Task: estimate the PBE result for a sheet of Ta2Se3S (remark: doubtful: it includes the strain energy of another functional's geometry).
Answer: E_mix (reference: TaS2 and TaSe2 sheets of the same type) -4.345 meV atom⁻¹

Q: What does PBEsol give for a 2D slab of Ta3Se5S (remark: doubtful: the cell and its end members may not have kept one structure)?
A: The E_mix (reference: TaS2 and TaSe2 sheets of the same type) is -2.389 meV atom⁻¹.

Q: What does PBE give for a sheet of TaSeS (remark: doubtful: the cell and its end members may not have kept one structure)?
A: The E_mix (reference: TaS2 and TaSe2 sheets of the same type) is -5.233 meV atom⁻¹.

Task: estimate the PET-OMat-S (machine-learned potential) result for a 2D slab of Ta4Se5S3 (remark: doubtful: the cell and its end members may not have kept one structure).
Answer: E_mix (reference: TaS2 and TaSe2 sheets of the same type) -5.035 meV atom⁻¹

Q: What does PW91 give for a 2D slab of Ta3Se4S2 (remark: doubtful: it includes the strain energy of another functional's geometry)?
A: The E_mix (reference: TaS2 and TaSe2 sheets of the same type) is -1.779 meV atom⁻¹.